DFT results

rhombohedral YOF, Cr interstitial (Crᵢ), under the most favourable growth conditions for the dopant, Δμ_Cr = 0 eV relative to the elemental phase by r2SCAN with HSE06 band edges (remark: a lower state may be missing; not checked against measurements) => formation energy with Fermi level at valence band top (charge +2) -3.62 eV, formation energy with Fermi level at valence band top (charge +1) 0.72 eV, formation energy with Fermi level at valence band top (charge 0) 6.30 eV, formation energy with Fermi level at valence band top (charge -1) 12.46 eV, formation energy with Fermi level at valence band top (charge -2) 18.73 eV, formation energy with Fermi level in mid gap 3.02 eV
cubic BAs (space group F-43m), Er atom occupying a B lattice site, in the growth that favours it most, with chemical potentials relative to the elements of -3.52 eV for Er and -0.24 eV for B by r2SCAN with HSE06 band edges (remark: not converged with the cell's size; the guest's 4f shell is frozen; not checked against measurements) => formation energy with Fermi level at valence band top (charge +2) 6.17 eV, formation energy with Fermi level at valence band top (charge +1) 6.49 eV, formation energy with Fermi level at valence band top (charge 0) 7.05 eV, formation energy with Fermi level in mid gap 7.05 eV
InAlP₂ (space group P4̄m2), Si replacing P (SiP), under the most favourable growth conditions for the dopant, Δμ_Si = 0 eV and Δμ_P = -0.76 eV relative to the elemental phases by r2SCAN with HSE06 band edges (remark: not converged with the cell's size; not checked against measurements) => formation energy with Fermi level at valence band top (charge +1) 1.56 eV
cristobalite-like GeSe₂ (space group I4̄2d), P interstitial (Pᵢ), under the most favourable growth conditions for the dopant, Δμ_P = 0 eV relative to the elemental phase by r2SCAN+rVV10 with HSE06 band edges (remark: a lower state may be missing; the guest may have taken a host atom's site; not checked against measurements) => formation energy with Fermi level at valence band top (charge +1) 0.93 eV
cubic Dy₂O₃, Ru interstitial (Ruᵢ), under the most favourable growth conditions for the dopant, Δμ_Ru = 0 eV relative to the elemental phase by r2SCAN with HSE06 band edges (remark: a lower state may be missing; the guest's 4f shell is frozen; not checked against measurements) => formation energy with Fermi level at valence band top (charge +2) -2.45 eV, formation energy with Fermi level at valence band top (charge +1) 1.16 eV, formation energy with Fermi level at valence band top (charge 0) 5.29 eV, formation energy with Fermi level at valence band top (charge -1) 10.13 eV, formation energy with Fermi level at valence band top (charge -2) 14.75 eV, formation energy with Fermi level in mid gap 3.01 eV
ZrSiO₄ (space group I4₁/amd), N replacing O (NO), under the most favourable growth conditions for the dopant, Δμ_N = -1.03 eV and Δμ_O = -3.85 eV relative to the elemental phases by r2SCAN with HSE06 band edges (remark: not checked against measurements) => formation energy with Fermi level at valence band top (charge +3) -1.65 eV, formation energy with Fermi level at valence band top (charge +2) 0.31 eV, formation energy with Fermi level at valence band top (charge +1) 1.12 eV, formation energy with Fermi level at valence band top (charge 0) 2.50 eV, formation energy with Fermi level at valence band top (charge -1) 5.02 eV, formation energy with Fermi level in mid gap 1.80 eV
tetragonal PbTiO₃ (space group P4mm), N replacing O (NO), substitutional on Wyckoff site 2c, surrounded by 2 titanium atoms at a mean 1.97 Å, atoms taken from and returned to the pure elements by HSE06 hybrid DFT (remark: an unsure finite-size correction; not checked against measurements) => formation energy with Fermi level at valence band top (charge +5) 1.78 eV
InAl3P4 (space group P-43m), Pt on Al's site, an ordered alloy, in the growth that favours it most, with chemical potentials relative to the elements of -1.34 eV for Pt and -0.98 eV for Al by r2SCAN with HSE06 band edges (remark: the defect may not keep this charge in a larger cell; not checked against measurements) => formation energy with Fermi level at valence band top (charge +3) 2.35 eV